TaCuAl6 (P4/mmm), neutral O interstitial, 32-atom cell / r2SCAN / density of states within about 0.4 eV of the Fermi level: 0.437 states/eV per atom
TiNiSi₄ (C2/m, #12), V_Ti⁰, 36-atom host supercell / LDA / density of states within about 0.4 eV of the Fermi level: 0.370 states/eV per atom
Hf6ZrC3N4 (C2/m), neutral C vacancy (site 1 of 2), 42-atom cell / r²SCAN+SOC / density of states within about 0.4 eV of the Fermi level: 0.221 states/eV per atom
γ-pentaniobium trisilicide / HSE06 (remark: doubtful: the average over energy may be far from the value at the Fermi level itself, and can even change the other way) / density of states within about 0.4 eV of the Fermi level: 0.509 states/eV per atom
NiIn₄ (R3̄m, #166), Mg_In (12-fold site), sublattice concentration 1/28 / PBEsol / density of states within about 0.4 eV of the Fermi level: 0.449 states/eV per atom
MoIrCo₂ (P4/mmm, #123), Ir_Mo⁰, 32-atom host supercell / PBEsol / density of states within about 0.4 eV of the Fermi level: 1.063 states/eV per atom / spin polarisation near the Fermi level: 1.88 % / net spin moment of the cell: 6.764 μB / largest spin moment on one atom: 0.488 μB
Y₂Ni₃TiGe₄ (P4̄m2, #115), Mn_Ni (8-fold site), sublattice concentration 1/12 / HSE06 / density of states within about 0.4 eV of the Fermi level: 0.355 states/eV per atom
Sr2Zn5Ge3 (Cmm2), Al substituting for Zn (next to 1 Ge and 4 Zn), 1 in 15 / LDA / density of states within about 0.4 eV of the Fermi level: 0.254 states/eV per atom
La8As5P (I-4), Sb substituting for As (site 2 of 2), 10% Sb / rev-vdW-DF2 / density of states within about 0.4 eV of the Fermi level: 0.816 states/eV per atom
6R-tantalum diselenide, Sn_Se (site 4 of 4), with 25% tin / optB86b-vdW / density of states within about 0.4 eV of the Fermi level: 0.479 states/eV per atom
V3WAl2C2 (P3m1), Mo substituting for V (site 3 of 3), 1 in 12 / r2SCAN / density of states within about 0.4 eV of the Fermi level: 0.551 states/eV per atom
Ca₂GaAl (Cmcm, #63), Hᵢ⁰, 32-atom host supercell / AM05 / density of states within about 0.4 eV of the Fermi level: 0.581 states/eV per atom
Sc₂Pd₃Al (P3̄m1, #164), In_Al, sublattice concentration 1/8 / r2SCAN / density of states within about 0.4 eV of the Fermi level: 0.526 states/eV per atom
Hf₂Ta₂SSe₇ (P3m1, #156), V_Se⁰ (site 4 of 7), 36-atom host supercell / rev-vdW-DF2 (remark: doubtful: the cell's symmetry or starting geometry may have kept it from a lower structure) / density of states within about 0.4 eV of the Fermi level: 0.501 states/eV per atom
Ti₂Zr₂MoC₅ (R3m, #160), Hf_Zr (site 1 of 2), sublattice concentration 1/8 / r2SCAN / density of states within about 0.4 eV of the Fermi level: 0.241 states/eV per atom
WMo₃ (P4/mmm, #123) / PBEsol / density of states within about 0.4 eV of the Fermi level: 0.630 states/eV per atom
YPdAs (P4/nmm, #129) / r²SCAN+SOC / density of states within about 0.4 eV of the Fermi level: 0.104 states/eV per atom
Sn₂Si₆C₅Ge₃ (Pm, #6), V_Si⁰ (site 6 of 6), 32-atom host supercell / PBEsol / density of states within about 0.4 eV of the Fermi level: 0.155 states/eV per atom
Mn₃Fe₂Si₃ (P6₃/mcm, #193), Bi_Si, with 16.7% bismuth / PBEsol / density of states within about 0.4 eV of the Fermi level: 0.844 states/eV per atom / spin polarisation near the Fermi level: -20.04 % / net spin moment of the cell: 20.44 μB / largest spin moment on one atom: 3.018 μB
Mg4AuSn (R-3m) / AM05 / density of states within about 0.4 eV of the Fermi level: 0.373 states/eV per atom
Mg₂YPt₉ (P4/mmm, #123), Sn_Mg, sublattice concentration 1/4 / r²SCAN+SOC / density of states within about 0.4 eV of the Fermi level: 0.680 states/eV per atom
Ta₄InC₃ (P6₃/mmc, #194), Ge_C (site 1 of 2), with 16.7% germanium / WC / density of states within about 0.4 eV of the Fermi level: 0.406 states/eV per atom
Pt3SSe3Te2 (Cm) / r²SCAN+D3(BJ) / density of states within about 0.4 eV of the Fermi level: 0.218 states/eV per atom
Sr₂Ir₄AlGe₃ (P4̄m2, #115), V_Ge⁰ (4-fold site), 30-atom host supercell / r²SCAN+SOC / density of states within about 0.4 eV of the Fermi level: 0.391 states/eV per atom
CoPdGe₂Si₂ (R3m, #160), Al_Si (4-fold site), sublattice concentration 1/8 / SG4 / density of states within about 0.4 eV of the Fermi level: 0.295 states/eV per atom
ZrGa2-type TiAl₂, Ag_Al (site 1 of 3), sublattice concentration 1/24 / HSE03 / density of states within about 0.4 eV of the Fermi level: 0.395 states/eV per atom
CuMn4GaSe8 (I-4m2) / LDA / density of states within about 0.4 eV of the Fermi level: 0.441 states/eV per atom / spin polarisation near the Fermi level: 58.96 % / largest spin moment on one atom: 4.110 μB
Nb5Ge2Sb (I4/mcm), neutral H interstitial, 32-atom cell / LDA / density of states within about 0.4 eV of the Fermi level: 0.585 states/eV per atom
PtAu₂Zn (P4mm, #99), Cu_Zn, sublattice concentration 1/8 / SCAN+rVV10 / density of states within about 0.4 eV of the Fermi level: 0.295 states/eV per atom
cubic niobium monocarbide, Cu_Nb, sublattice concentration 1/16 / BEEF-vdW / density of states within about 0.4 eV of the Fermi level: 0.415 states/eV per atom
Li₃AgO₄ (Pmmm, #47) / r2SCAN / density of states within about 0.4 eV of the Fermi level: 0.198 states/eV per atom
MgAu7Al2 (Fmmm), Ag substituting for Au (11-fold site), 1 in 21 / r2SCAN / density of states within about 0.4 eV of the Fermi level: 0.282 states/eV per atom